Calculated properties

Formula & Symmetry & Case & experimental value & Theory & Calculated energy band gap [eV] \\
\hline
CaLaCu4 & Imm2 & on the lattice of CaLaAu4 & - & r2SCAN meta-GGA & 0.00 \\
In2Al2PSb3 & P3m1 & on the lattice of In2Ga2PSb3 & - & optB88-vdW & 0.00 \\
rhombohedral Ta3C2 & No. 166 & - & - & rev-vdW-DF2 & 0.00 \\
trigonal KScSe2 & No. 164 & - & - & HSE06 hybrid DFT & 2.40 \\
MnP-type WP & No. 62 & +2% uniaxial strain along [100] & unstrained WP (B31, Pnma): band gap = 0 eV (a metal, no gap) & HSE06 hybrid DFT & 0.00 \\
tetragonal GaAl5P6 & No. 115 & at 2 GPa & - & evGW@r²SCAN & 2.47 \\
tetragonal BaCuZnAs2 & No. 119 & - & - & WC & 0.00 \\
orthorhombic Hf3TiC4 & No. 65 & - & - & HSE06 hybrid DFT & 0.00 \\